Simulation summary

When hexagonal VSi2 (ε_[11-20] = -2.4%, uniaxial) is calculated with CHGNet 0.3.0 (machine-learned potential), the lowest optical phonon at the zone centre (negative if imaginary) is 75.96 cm⁻¹.
When YHfN2 (R-3m) is calculated with PET-OMAD-S (machine-learned potential), the lowest optical phonon at the zone centre (negative if imaginary) is 141.3 cm⁻¹.
When WTlOBr4 (C2/m) (+0.8% biaxial strain in the (100) plane) is calculated with r2SCAN+rVV10, the lowest optical phonon at the zone centre (negative if imaginary) is -72.03 cm⁻¹.
When CsMgBeI5 (P1, No. 1) is calculated with r2SCAN, the lowest optical phonon at the zone centre (negative if imaginary) is 24.21 cm⁻¹.
We ran r2SCAN on GaAl4BN6 (Cm, No. 8) and found that its lowest optical phonon at the zone centre (negative if imaginary) is -270.4 cm⁻¹, its mean electronic relative permittivity is 4.561 and its long-wavelength refractive index (mean over directions) is 2.136.
When Al6PAs4Sb (P3m1, No. 156) is calculated with PET-OMAD-S (machine-learned potential), the lowest optical phonon at the zone centre (negative if imaginary) is 38.02 cm⁻¹, the mean lattice thermal conductivity at 300 K is 23.59 W/(m K), the lattice thermal conductivity across the c axis at 300 K is 28.28 W/(m K), the lattice thermal conductivity along the c axis at 300 K is 14.22 W/(m K) and the mean lattice thermal conductivity at 300 K with a single isotope of each element is 23.73 W/(m K).
We ran MACE-MPA-0 (machine-learned potential) on ordered BiSe0.5S0.5 (R3m, No. 160) and found that its lowest optical phonon at the zone centre (negative if imaginary) is -39.15 cm⁻¹.
We ran PBEsol on La3Ag2Al (P-3m1, No. 164) and found that its lowest optical phonon at the zone centre (negative if imaginary) is 41.17 cm⁻¹.